First-principles data

compound; space group; functional; remark; result; observed
P21/m TiS3(001) on Cmcm InI(010); -; r2SCAN+rVV10 with HSE06 band edges; -; "valence band discontinuity ΔEv (positive if higher in the film) -0.909 eV; conduction band discontinuity ΔEc (positive if higher in the film) -1.24 eV"; -
ThSiO4; P2_1/c; DFT (r2SCAN); -; "ρ_calc 7.21 g/cc; formation energy with respect to competing phases 13 meV atom⁻¹; energy of cohesion 7.28 eV per atom"; density 7.1 g/cm³ (huttonite (monazite type), single crystal, natural mineral, specific gravity)
I-42d CdGeAs2 (110)/P6_3mc BeO (10-10) stack; -; r2SCAN+rVV10; -; "work of separation 0.641 J m⁻²; shortest film–substrate distance 2.15 Å; interface dipole Δ 0.492 eV"; -
Cmcm La3TaO7 (100)/I4_1/amd TiO2 (112) stack; -; r2SCAN+rVV10; -; "work of separation 0.459 J m⁻²; shortest film–substrate distance 2.67 Å; interface dipole Δ -1.99 eV"; -
Fm-3m LaS (100)/I-42m Cu2WS4 (001) stack, fit 2; -; r2SCAN+rVV10; -; "shortest film–substrate distance 2.88 Å; interface dipole Δ -2.32 eV"; -
Pca2_1 ZrO2 (100)/Pnma GeS (001) stack; -; r2SCAN+rVV10; -; "work of separation 0.426 J m⁻²; shortest film–substrate distance 2.01 Å; interface dipole Δ 0.0441 eV"; -
Fm-3m Al (111)/R-3 ZnGeO3 (0001) stack, fit 2; -; r2SCAN+rVV10; this method failed a lab check: work of separation; work of separation 0.974 J m⁻²; -
InAs/In0.3125Ga0.6875As0.25Sb0.75 on GaSb(110); -; HSE06+SOC; -; "conduction band discontinuity ΔEc (positive if higher in the second layer) 0.578 eV; valence band discontinuity ΔEv (positive if higher in the first layer) -0.533 eV; calculated band gap Eg of the first layer 0.253 eV; calculated band gap Eg of the second layer 0.299 eV"; -